First-principles data

* SnAg2Se2S (100) (Cmc2_1, No. 36): r²SCAN+rVV10 valence band maximum below the vacuum level 5.6 eV
* In3CuP2Te2 (100) (Fmm2, No. 42): r²SCAN surface formation energy 0.5 J/m^2
* BaSiP2 (C2/c, No. 15): r²SCAN modulus of rigidity (G) 34 GPa, E 84 GPa
* Sc2HfS4 (Cmmm), (010) surface: r²SCAN+rVV10 surface formation energy 0.8 J/m^2
* HgAg2Ca6 (Immm, No. 71): r²SCAN V/N 31 Å3/atom
* Zn4Ag7Mg (P-1, No. 2): r²SCAN modulus of rigidity (G) 28 GPa, E 76 GPa
* langasite-type HfGa5La3O14: r²SCAN V/N 13 Å3/atom
* brannerite cadmium metavanadate: the study of doping limits (r²SCAN, against HSE06's band edges) n-type doping limit below the conduction band minimum 0.35 eV
* Ni12Pr2As7 (P-6, No. 174): r²SCAN formation enthalpy -0.5 eV per atom
* Sc8Ti9SnB36 (R-3m), (10-11) surface: r²SCAN surface formation energy 3.0 J/m^2
* HfGe (Immm), (211) surface: r²SCAN (remark: perhaps lowered by a distortion) surface formation energy 1.2 J/m^2
* VNa2F5 (P2_1/c, No. 14): r²SCAN+rVV10 (remark: the magnetic order is undecided) net magnetic moment μ 0.0 μB per atom
* CoZrGe (Pnma, No. 62): r²SCAN bulk modulus 149 GPa
* Fe3Ni2 (P4/mmm): r²SCAN V/N 11 Å3/atom
* Ta3Bi7O18 (P1, No. 1), Sn dopant on a Bi site (Sn_Bi): the study of a defect in HSE06 (with r²SCAN's lattice and size correction) donor ionisation energy E_C − E_D calculated with HSE06 1.17 eV, HSE06 acceptor ionisation energy of the defect, measured from the top of the valence band 2.52 eV, deepest defect level from the nearest band edge (HSE06) 1.17 eV
* La5As4Te (105) (Immm, No. 71): r²SCAN+rVV10 surface formation energy 0.8 J/m^2